Computed values

Lu2Pd2In (P4/mbm) by DFT (r2SCAN) → volume 20.8 Å³/atom